Q: What does rev-vdW-DF2 give for the dissociation of adsorbed IrF₆ into adsorbed IrF₅ and F on Al-precovered Ir(211) (3.7 Al atoms per nm²) (simulation cell of 1.09 nm² in the surface plane) (remark: this method missed its lab check on clean surfaces' barriers; the surface itself rearranges)?
A: The apparent activation energy relative to the gas-phase reactant is -5.49 eV.

Q: What does r2SCAN+rVV10//rev-vdW-DF2 give for the surface reaction NH₃_ads → NH₂_ads + H_ads on Mo(321) with 1.2 × 10¹⁴ cm⁻² of preadsorbed C₆H₆ (simulation cell of 1.67 nm² in the surface plane) (remark: the same calculation in rev-vdW-DF2 missed its lab check on clean surfaces' barriers; any barrier to entering the layer is left out)?
A: The apparent activation energy relative to the gas-phase reactant is -0.60 eV.

Task: estimate the RPBE//rev-vdW-DF2 result for the reaction HI* → H* + I* on Rh(111) precovered with 1.3 hfac per nm² (1.57 nm² cell, hfac: hexafluoroacetylacetonate) (remark: any barrier to entering the layer is left out; the saddle is mainly another motion than the bond's breaking).
Answer: apparent activation energy relative to the gas-phase reactant -0.06 eV

Task: estimate the rev-vdW-DF2 result for the dissociation of adsorbed CH₃OH into adsorbed CH₂OH and H on Ru(0001) with 1.9 preadsorbed Cp ligands per nm² (simulation cell of 1.59 nm² in the surface plane) (remark: this method missed its lab check on clean surfaces' barriers; any barrier to entering the layer is left out).
Answer: apparent activation energy relative to the gas-phase reactant 0.10 eV

Task: estimate the r2SCAN+rVV10//rev-vdW-DF2 result for the SiCl₄* → SiCl₃* + Cl* step on Si-terminated CoSi₂(111) at a CH₂CHCH₂ precoverage of 6.3 nm⁻² (simulation cell of 1.12 nm² in the surface plane) (remark: the same calculation in rev-vdW-DF2 missed its lab check on clean surfaces' barriers; the barrier may be too high, as the path starts above the reactants' lowest state; the surface itself rearranges; the layer rearranges into a higher form than its reference, and a lower one may exist; the search may have missed a lower arrangement of the layer; the barrier may be too low, as DFT didn't follow the whole path).
Answer: apparent activation energy relative to the gas-phase reactant 2.18 eV

Task: estimate the rev-vdW-DF2 result for SiCl₄* dissociation into SiCl₃* and Cl* on Si-terminated NbSi₂(10-12) with 16.3 preadsorbed F atoms per nm² (simulation cell of 1.53 nm² in the surface plane) (remark: this method missed its lab check on clean surfaces' barriers; the layer has a lower arrangement that the search missed; the barrier may be too high, as the path starts above the reactants' lowest state; the surface itself rearranges; counts from the reactant's rearranged layer; the top may be too high, as its layer is in a higher form than the reactant's; may include a further rebuilding of the surface).
Answer: apparent activation energy relative to the gas-phase reactant 3.06 eV and change in apparent activation energy relative to the clean surface, both measured from the gas phase 3.02 eV

Q: What does optB88-vdW//rev-vdW-DF2 give for the dissociation of adsorbed WBr₅ into adsorbed WBr₄ and Br on I-covered, Si-terminated tetragonal WSi₂(112) (5.6 I nm⁻²) (simulation cell of 1.24 nm² in the surface plane) (remark: the same calculation in rev-vdW-DF2 missed its lab check on clean surfaces' barriers; the layer has a lower arrangement that the search missed; the surface itself rearranges; the layer rearranges into a higher form than its reference, and a lower one may exist; may include a further rebuilding of the surface; any barrier to entering the layer is left out)?
A: The apparent activation energy relative to the gas-phase reactant is -0.33 eV.

Q: What does r2SCAN+rVV10//rev-vdW-DF2 give for the reaction Ni(CH₂CHCH₂)₂* → Ni(CH₂CHCH₂)(CH₂CHCH)* + H* on Si-terminated NiSi₂(111) precovered with 7.8 H per nm² (simulation cell of 1.15 nm² in the surface plane) (remark: the same calculation in rev-vdW-DF2 missed its lab check on clean surfaces' barriers; the barrier may be too high, as the path starts above the reactants' lowest state; the layer rearranges into a higher form than its reference, and a lower one may exist)?
A: The apparent activation energy relative to the gas-phase reactant is 0.19 eV and the change in apparent activation energy relative to the clean surface, both measured from the gas phase is 1.98 eV.